Calculated properties

When missing O atom with N added, near the boundary of amorphous HfO2 on amorphous SiO2 (5.5 Å into the a-HfO2 from interface 1) is calculated with TASK (remark: one site in one model; the same calculation in HSE06 missed its lab check), the Fermi level above the amorphous HfO2 VBM at which charge states 0 and -1 have equal formation energy is 1.64 eV.
When an As vacancy near the interface of HfO2 on In-terminated InAs(001) (8.1 Å into the InAs from interface 1, the upper cation-terminated (001) face of InAs against HfO2, at a site bonded to 4 In) is calculated with DFT-HSE06 (remark: one site in one model; one charge is only metastable; this method missed its lab check), the Fermi level above the amorphous HfO2 VBM at which charge states 0 and -1 have equal formation energy is 3.13 eV, the thermodynamic transition level (0/-1), energy below the conduction band minimum of amorphous HfO2 is 2.42 eV, the thermodynamic charge transition level ε(-1/-2) referenced to the InAs valence band maximum is 1.18 eV, the trap depth below the InAs conduction band edge, -1/-2 transition is -0.94 eV, the Fermi level above the amorphous HfO2 VBM at which charge states -1 and -2 have equal formation energy is 3.74 eV and the thermodynamic transition level (-1/-2), energy below the conduction band minimum of amorphous HfO2 is 1.81 eV.
We ran DFT-HSE06 on an O vacancy with added H near the interface of amorphous HfO2 on amorphous Al2O3 (0.1 Å into the amorphous Al2O3 from interface 1) (remark: one site in one model; a metastable level; the passivant doesn't stay bonded at the defect; this method missed its lab check) and found that its Fermi level above the amorphous HfO2 VBM at which charge states +2 and +1 have equal formation energy is 2.09 eV.